Calculated properties

Crystal & Space group & System & Theory & Remark & Result \\
\hline
LiCoC2O6 & R-3 & - & PBEsol & without LO-TO splitting & highest-frequency Γ mode without LO–TO splitting 1431 cm⁻¹ \\
VRuGa & P63/mmc & - & r2SCAN & - & D(E) averaged from about 0.2 eV below to about 0.2 eV above E$_{F}$ 0.660 states/eV per atom; polycrystalline shear modulus in the Voigt-Reuss-Hill approximation 52.86 GPa; modulus of elasticity (Hill average) 146.7 GPa; C$_{11}$ 356.3 GPa; C$_{12}$ 202.5 GPa; C$_{13}$ 99.76 GPa \\
Sc4PAsBi2 & P2/m & -3% biaxial strain in the (010) plane, other dimensions held & PBEsol & - & D(E) averaged from about 0.2 eV below to about 0.2 eV above E$_{F}$ 0.324 states/eV per atom; E$_{strain}$ 25.34 meV per atom; average in-plane normal stress (+ tensile, − compressive) -6.434 GPa \\
In$_{6}$AgPdNi$_{4}$ & P2/m & - & PET-OMat-S (machine-learned potential) & - & K$_{0}$ 92 GPa \\
Ti$_{2}$W$_{2}$Cu$_{3}$ & P3m1, no. 156 & - & HSE06 & - & calculated bandgap energy 0.00 eV \\
ordered Mg$_{0.5}$Zn$_{1.5}$SnO$_{3}$ & P4mm, no. 99 & - & LDA & - & orientationally averaged effective hole mass (harmonic average) 0.845 m_0 \\
TiAg$_{6}$Al$_{5}$ & Cmmm, no. 65 & +1% biaxial strain in the (001) plane & SOGGA & - & D(E) averaged from about 0.4 eV below to about 0.4 eV above E$_{F}$ 0.458 states/eV per atom \\
ordered LiGaSe$_{1.5}$Te$_{0.5}$ & C2, no. 5 & - & r2SCAN & - & polycrystalline shear wave velocity 2.045 km/s; Θ$_{D}$ (elastic) 232.4 K \\
InAl$_{3}$N$_{3}$Sb & P3m1, no. 156 & - & LDA & - & D(E) averaged from about 0.2 eV below to about 0.2 eV above E$_{F}$ 0.137 states/eV per atom \\
ZrVMo$_{2}$N$_{4}$ & P3m1, no. 156 & - & r2SCAN & - & a-axis length 2.886 Å; length of lattice vector c 11.31 Å; density 7.940 g/cc; mean nearest-neighbour distance 2.145 Å \\
TaMo$_{3}$Se$_{3}$Te$_{5}$ & P3m1, no. 156 & - & rev-vdW-DF2 & - & ΔE$_{f}$ -0.39 eV per atom \\
PdAgZnCd & F$\bar{4}$3m, no. 216 & - & PBEsol & - & C$_{44}$ 51.94 GPa; Poisson's ratio ν$_{H}$ in the Hill approximation 0.433 \\
Ba$_{2}$Cu$_{2}$Cd$_{2}$Te$_{5}$ & P1, no. 1 & at 1 GPa & HSE06 & - & a-axis length 7.795 Å; unit-cell parameter b 9.163 Å; length of lattice vector c 10.96 Å; density 6.113 g/cc; mean nearest-neighbour distance 2.803 Å; smallest first-neighbour distance of cadmium 2.763 Å \\
Pd$_{2}$AuAgSn$_{4}$ & P$\bar{3}$m1, no. 164 & +1% uniaxial strain along [0001] & r2SCAN & doubtful & E$_{strain}$ 0.407 meV per atom \\
CuCoRhF$_{6}$ & P312, no. 149 & - & PET-OMat-S (machine-learned potential) & - & cell volume per atom 12.5 Å³/atom \\
NbW4Mo5 & P4/mmm & +2% uniaxial strain along [001], other dimensions held & PBEsol & - & D(E) averaged from about 0.2 eV below to about 0.2 eV above E$_{F}$ 0.615 states/eV per atom; uniaxial normal stress (compression negative) 9.677 GPa \\